DFT results

Within G0W0 from r2SCAN (with r2SCAN's spin-orbit coupling added), Bi2Se3 in C2/m is found to have a calculated lowest direct energy gap at the G0W0 level including spin–orbit interaction of 1.06 eV and a lowest direct bandgap relative to the fundamental bandgap (one-shot GW with spin-orbit interaction) of 0.07 eV. Within r2SCAN+rVV10, Ag3ScZrTe5 in C2221 is found to have a total magnetic moment per atom of 0.00 μB/atom. Fe3Ru3Ag in Pmm2 was studied in r²SCAN, where its ρ equals 10.20 g/cm³, its signed distance to the hull of all other phases (positive above) equals 78 meV atom⁻¹, its E_coh per atom equals 5.03 eV per atom and its total density of states (TDOS) at EF equals 0.71 per eV per atom. Y3WN5 in Pnma was studied in r²SCAN, where its formation energy per atom equals -1.53 eV per atom. ScTiPt2 in Cm was studied in r²SCAN, where its total magnetic moment per atom equals 0.00 μB/atom. The (010) surface of Ti2MoC3 in Pnma was studied in r²SCAN, where its workfunction equals 3.91 eV. Within r²SCAN, HoTi2Al in P-1 is found to have an atomic volume of 19.9 Å3/atom. Mg4Ni2MnO8 in Pmmn was studied in r2SCAN+U, where its formation energy per atom equals -2.36 eV per atom. Sc2Mn3Ru in P63/mmc was studied in GGA-PBEsol, where its ρ equals 7.01 g/cm³, its signed distance to the hull of all other phases (positive above) equals 13 meV atom⁻¹ and its total density of states (TDOS) at EF equals 1.05 per eV per atom. LuFeBC in Pmc21 (double counting: fixed, bands: r2scan, kelvin: 600) was studied in r2SCAN+DMFT at 600 K with a fixed double counting, where its share of the density of states projected onto magnetic ions at the poorer gap edge in dynamical mean-field theory (0 if there is no gap or a wide band sets it) equals 0.00 %. Within r²SCAN, NiCu3 in R-3m (remark: the magnetic order is undecided) is found to have a total magnetic moment per atom of 0.00 μB/atom. Within r2SCAN+DMFT at 600 K with a fixed double counting, Sr3Lu2Fe2Nb2As2N6S in Immm is found to have a share of the density of states projected onto magnetic ions at the poorer gap edge in dynamical mean-field theory (0 if there is no gap or a wide band sets it) of 0.00 %. Al3O3N in R-3m was studied in diffusion Monte Carlo on cohesion (with LDA's fixed nodes), where its diffusion Monte Carlo cohesive energy equals 6.20 eV per atom. Within HSE06+D3, Bi2IrSe5 in C2/m is found to have an atomic volume of 24.3 Å3/atom. Within r²SCAN, La3Sc2AlO9 in P-1 is found to have an atomic volume of 12.5 Å3/atom. In33As28S7 in R3 was studied in r2SCAN+rVV10, where its total magnetic moment per atom equals 0.00 μB/atom. Within r²SCAN, Fe4GeO8 in R3m is found to have a max. atomic moment of 3.82 μB, a μ0M of 0.83 T and a min(E_non-FM) − EFM of -309 meV per magnetic atom. Within r²SCAN, Nb2In in I4/mmm is found to have a formation energy per atom of -0.05 eV per atom. MgMn7 in Im-3m (transition: Curie) was studied in r²SCAN, where its energy cost of spin disorder equals 127 meV per spin, its local magnetic moment ratio m_disordered/m_ordered equals 98 % and its pressure change on spin disordering equals -0.6 GPa. Ca3Fe2Si4O14 in C2/c was studied in r2SCAN+U, where its atomic volume equals 11.8 Å3/atom. Mg3TeS2 in Cmc21 was studied in r2SCAN+rVV10, where its total magnetic moment per atom equals 0.00 μB/atom. Within r2SCAN+rVV10, AgCu2Se2 in P21/c is found to have a ρ of 7.02 g/cm³, an E_coh per atom of 3.48 eV per atom and a total density of states (TDOS) at EF of 0.502 per eV per atom. Within r2SCAN+rVV10, VAu5BeSb3 in Cm is found to have an atomic volume of 19.7 Å3/atom. Within r²SCAN, CuHg2AlS4 in I-4 is found to have a ρ of 5.90 g/cm³, a signed distance to the hull of all other phases (positive above) of 16 meV atom⁻¹ and an E_coh per atom of 3.12 eV per atom. Within r²SCAN, Nd2TiVO6 in P21/c is found to have a ρ of 6.67 g/cm³ and a signed distance to the hull of all other phases (positive above) of -32 meV atom⁻¹. As measured, AlF3 (R-3c) has a band gap of 11.0 eV (approximate value). aluminum trifluoride in P6322 was studied in HSE, where its calculated Eg^dir equals 10.55 eV. Within r²SCAN, MoGa2B in P4/nmm is found to have a total magnetic moment per atom of 0.00 μB/atom. BiSnF5 in Pmn21 was studied in r2SCAN+rVV10, where its total magnetic moment per atom equals 0.00 μB/atom. BaLa2Ga2As4 in R-3m was studied in r²SCAN, where its total magnetic moment per atom equals 0.00 μB/atom. V2PdAu2 in C2/m was studied in r²SCAN, where its ρ equals 12.71 g/cm³, its E_coh per atom equals 4.18 eV per atom and its total density of states (TDOS) at EF equals 0.459 per eV per atom. Within r²SCAN, Ca3Hf2Ge in P21/m is found to have a ρ of 5.06 g/cm³, a signed distance to the hull of all other phases (positive above) of 62 meV atom⁻¹, an E_coh per atom of 4.11 eV per atom and a total density of states (TDOS) at EF of 0.37 per eV per atom. AgMo2O2(PO4)(P2O7) in P21/c was studied in r2SCAN+U, where its bulk modulus B equals 63 GPa.